We ran GW (G₀W₀@PBE) on a neutral Al-on-In antisite in InAl5P2As4 (space group P3m1) (48-atom cell) and found that its theoretical widest band gap in the vicinity of the Fermi level is 1.321 eV and its theoretical energy gap between occupied and unoccupied states is 1.321 eV.
When the Mg_{Ge} defect in β-Ge3N4 (1/12 substitution) is calculated with MVS, the theoretical widest band gap in the vicinity of the Fermi level is 2.344 eV and the theoretical energy gap between occupied and unoccupied states is 0.000 eV.
We ran HISS on N substituting for P in a sheet of P2WO8 (1 in 6) and found that its theoretical widest band gap in the vicinity of the Fermi level is 3.554 eV and its theoretical energy gap between occupied and unoccupied states is 3.554 eV.
We ran revPBE0 on orthorhombic BaLa2Te4 (space group #63) and found that its theoretical widest band gap in the vicinity of the Fermi level is 2.066 eV and its theoretical energy gap between occupied and unoccupied states is 2.066 eV.
We ran LDA on AgNCO (space group P21/m) and found that its theoretical widest band gap in the vicinity of the Fermi level is 3.020 eV and its theoretical energy gap between occupied and unoccupied states is 3.020 eV.
We ran HSE06 on monoclinic NaSO2Br (space group #11) and found that its theoretical widest band gap in the vicinity of the Fermi level is 2.572 eV and its theoretical energy gap between occupied and unoccupied states is 2.572 eV.
We ran HSE06 on the neutral V_{Mo} defect in tetragonal Cu2MoSe4 (space group #121) (calculated in a cell of 35 atoms) and found that its theoretical widest band gap in the vicinity of the Fermi level is 0.824 eV and its theoretical energy gap between occupied and unoccupied states is 0.042 eV.
We ran rVV10 on orthorhombic Mg2PbSnSe4 (space group #25) and found that its theoretical widest band gap in the vicinity of the Fermi level is 0.719 eV and its theoretical energy gap between occupied and unoccupied states is 0.719 eV.